Calculated properties

## Zn<sub>3</sub>Se<sub>2</sub>Te (P3m1, trigonal)
r2SCAN-L results
energy of formation: -0.7 eV/atom

## 1T-hafnium diselenide (P-3m1, trigonal), +0.5% uniaxial strain along [0001]
rev-vdW-DF2 results
volume: 25 Å³/atom

## Ba4As5P7 (P1)
PET-MAD-S 1.6 (machine-learned potential) results
bulk modulus: 36 GPa

## LaYTl2Te3S (Pm)
vdW-DF-cx results
hole mass (harmonic mean over directions): 0.333 m_e

## Mg<sub>4</sub>Nb<sub>2</sub>PdAu<sub>5</sub> (I4/mmm, tetragonal)
DFT (r2SCAN) results
energy of formation: -0.4 eV/atom

## Pb3Sn2S3Se2 (R3m)
DFT (r2SCAN) results
remark: doubtful: the cell's symmetry or starting geometry may have kept it from a lower structure
lattice constant c: 51.89 Å
mean distance to the nearest neighbour: 2.967 Å
shortest distance from Se to its first shell of neighbours: 3.004 Å
longest distance from Se to its first shell of neighbours: 3.072 Å

## HRhS2 (Pmn21)
DFT (LDA) results
energy of formation: -0.5 eV/atom

## TlInSeCl<sub>6</sub> (I-4, tetragonal), -2.4% uniaxial strain along [001]
DFT (r2SCAN) results
remark: without LO-TO splitting
top optical phonon: 291 cm-1

## La<sub>3</sub>Tl<sub>2</sub>Zn (P-3m1, trigonal)
DFT-PBEsol results
energy of formation: -0.4 eV/atom

## Al<sub>4</sub>Sb<sub>3</sub>P (P-43m, cubic)
PET-OMat-S (machine-learned potential) results
volume: 28 Å³/atom

## Sn<sub>2</sub>S<sub>2</sub>SeTe (P3m1, trigonal), on the lattice of Zr2S2SeTe
r2SCAN+rVV10 results
lowest optical phonon at the zone centre (negative if imaginary): 24.11 cm⁻¹

## W<sub>3</sub>MoRh<sub>2</sub> (Fmm2, orthorhombic)
hybrid DFT (HSE06) results
energy of formation: 0.1 eV/atom